Simulation summary

With optB88-vdW//rev-vdW-DF2, we obtain for the reaction SiH2I2* → SiHI2* + H* on Si-terminated tetragonal WSi2(112) precovered with 4.0 N(CH3)2 per nm² (1.24 nm² cell) (remark: the same calculation in rev-vdW-DF2 missed its lab check on clean surfaces' barriers; the barrier may be too low, as DFT didn't follow the whole path) an activation barrier relative to the adsorbed reactant of 0.72 eV, an E$_{a}$ of the reverse step, with the products adsorbed apart as the reference of 1.12 eV and a transition-state energy referenced to the vapor-phase reactant of 0.20 eV. Calculations on a vacant Ga site complexed with a Se substitutional on As (Va$_{\mathrm{Ga}}$–Se$_{\mathrm{As}}$) in zinc blende GaAs in No. 216 (charge -1, spin 1/2, about Cs symmetry, nucleus: As with 4 Ga at 2.45 to 2.47 Å, 4.15 Å from the atom with the most spin, mean of 2 alike) with r²SCAN on HSE06 geometries (remark: probably depends on the cell's size; the isotropic part lacks core polarization; in a test radical the isotropic part was over 25% off the all-electron value) yield an isotropic part of the ⁷⁵As hyperfine interaction of 12.5 MHz and a b(⁷⁵As) (anisotropic hf term, A∥ = a + 2b) of 10.4 MHz. With r²SCAN+rVV10, we obtain for the reaction Si-O + CH3OH → Si-OCH3 + H-O of one molecule with one Si-O bond in amorphous SiOCN with 11% H (modelled as Si40O40N18C10H14) (at one 1.64 Å bond picked as typical, with the attacked Si bonded to 2 O and 2 C, and the leaving O to 2 Si at an angle of 120° to the bond) (remark: the glass is a bond-switching model; the attacked bond doesn't fully break) a calculated zone-center band gap of the transition-state supercell of 3.80 eV and a calculated E$_{g}$(Γ) of the product cell of 4.09 eV. Calculations on randomly distributed Ge_Al substitutional defects in cubic Ru-Al compound RuAl in No. 221 (mean over directions with stationary atoms, defect-to-lattice-site ratio 25.0:100, or 50% of the aluminum positions) with PBEsol + Kubo-Greenwood (remark: the extrapolation to zero broadening is over 20% unsure) yield a ρ$_{0}$ of 8.2 μΩ-cm and a ratio of residual resistivity ρ$_{0}$ to defect content of 0.33 μΩ cm per % of sites. With HSE06, we obtain for an interstitial N atom complexed with an As substitutional on Si (N$_{\mathrm{i}}$–As$_{\mathrm{Si}}$) in 4H-SiC (lowest-energy configuration for each charge state) (remark: the pair may not be bound; not checked against measurements) a (2+/+) CTL above the VBM of 0.18 eV, a rate of change with pressure of E$_{T}$ − E$_{V}$ for the (+2/+1) level of 3 meV/GPa and a d[E$_{C}$ − ε(+2/+1)]/dP of 0 meV/GPa. With LAK on r²SCAN geometries, we obtain for a Ga atom (neighbours O at 1.86, 1.86, 1.91 and 2.11 Å; H at 1.63 Å; nearest metal Zn at 2.97 Å; 1.63 Å from the defect) at an O vacancy holding one H (charge -1; as H on metal; the missing O was bonded to 1 In, 2 Ga and 1 Zn; nearest metals Ga at 1.6 Å, Ga at 1.8 Å, Zn at 2.5 Å, In at 2.8 Å and Ga at 3.3 Å) in a-InGaZnO (In:Ga:Zn = 2:3:1) (remark: such values missed their lab check; a learned potential made the glass; metals trap two of the electrons, and in HSE06 such forms are almost never as stable as charge +1) a C_Q(⁷¹Ga) of -11.8 MHz and an asymmetry parameter of the nuclear quadrupole interaction of 0.51. With HSE06 on r²SCAN geometries, we obtain for InAs (space group F-43m) doped with 5.6×10²⁰ cm⁻³ Hg occupying 3.12% of the In sublattice (periodic doping, neutral charge state, lattice vectors held at pristine r2SCAN+rVV10 values, SOC off) (remark: not checked against measurements) a hole Fermi energy E$_{v}$ − E$_{F}$ of the undoped host at equal hole density in the rigid-band approximation of 0.190 eV and a Fermi-level density of states N(E$_{F}$) for the same number of holes in rigid host bands of 4.5e+21 per eV per cm³. With PBEsol ΔSCF on r²SCAN+rVV10 geometries, we obtain for an N atom (bonded to 3 F, and to W of the surface) of intact adsorbed NF3 on clean (110) surface of tungsten (θ = 0.88 nm⁻²) (remark: its lab check passed, but had no case like this; at best metastable, as a reacted form is lower) a N 1s BE (vs. E$_{F}$, one-point calibration to experiment) of 404.78 eV.